Computed values

Calculations on Ta<sub>6</sub>V<sub>2</sub>Pt (Immm, no. 71) with hybrid DFT (HSE06) yield a theoretical E<sub>gap</sub> of 0.00 eV.
Calculations on Mg<sub>3</sub>Hg<sub>3</sub>S<sub>4</sub>Se<sub>2</sub> (P3m1, no. 156) with DFT (LDA) (remark: doubtful: the gap is so narrow that the bands may be crossed or inverted) yield a theoretical E<sub>gap</sub> of 0.12 eV.
With AM05, we obtain for Ta<sub>11</sub>Cr (Cmmm, no. 65) (+1.6% equibiaxial strain in (100)) a theoretical E<sub>gap</sub> of 0.00 eV.
With HSE06@PBE, we obtain for ZnHfO3 (R-3) (at 6 GPa) a theoretical E<sub>gap</sub> of 6.01 eV.
Calculations on CO2 (Pnma) (at 3 GPa) with TPSS yield a theoretical E<sub>gap</sub> of 7.19 eV.
With optPBE-vdW, we obtain for In<sub>6</sub>TeSe<sub>2</sub>S<sub>3</sub> (P3m1, no. 156) (uniaxial [11-20] strain of -2%) a theoretical E<sub>gap</sub> of 0.00 eV.
Calculations on ordered Ba<sub>0.5</sub>Sr<sub>0.5</sub>In (R3m, no. 160) with SOGGA yield a theoretical E<sub>gap</sub> of 0.00 eV.
Calculations on KAlTe2 (P42/m) (+3% biaxial strain in the (001) plane, other dimensions held) with SOGGA yield a theoretical E<sub>gap</sub> of 1.90 eV.
Calculations on BiAgSeTe (R-3m, no. 166) with GAM yield a theoretical E<sub>gap</sub> of 0.57 eV.
With HSE12s, we obtain for Hf<sub>2</sub>SnS<sub>5</sub>Te (P3m1, no. 156) (+1.5% equibiaxial strain in (0001)) a theoretical E<sub>gap</sub> of 0.00 eV.
With r2SCAN+D3(BJ), we obtain for NbWMoSe6 (Cm) (-3% biaxial strain in the (010) plane) a theoretical E<sub>gap</sub> of 0.00 eV.
Calculations on Li<sub>2</sub>AuTaSe<sub>2</sub>S<sub>2</sub> (Fmm2, no. 42) with OFR2 yield a theoretical E<sub>gap</sub> of 0.65 eV.
With r2SCAN+rVV10, we obtain for ZrWS<sub>3</sub>Se (Pm, no. 6) (uniaxial [001] strain of +1.5%) a theoretical E<sub>gap</sub> of 0.00 eV.
With GW (G0W0 from r2SCAN), we obtain for In<sub>7</sub>P<sub>3</sub>As<sub>3</sub>Sb (Imm2, no. 44) (shear strain of +1.12% between the [100] and [001] directions) a theoretical E<sub>gap</sub> of 0.48 eV.
Calculations on C<sub>4</sub>H<sub>7</sub>I<sub>2</sub>NS<sub>2</sub> (Cc, no. 9) (uniaxial [010] strain of +1.6%) with r2SCAN-L yield a theoretical E<sub>gap</sub> of 2.27 eV.
Calculations on Y<sub>4</sub>Zn<sub>3</sub>In (R-3m, no. 166) (ε<sub>biax</sub> = +2% in the (11-20) plane, all other strains zero) with DFT-PBEsol yield a theoretical E<sub>gap</sub> of 0.00 eV.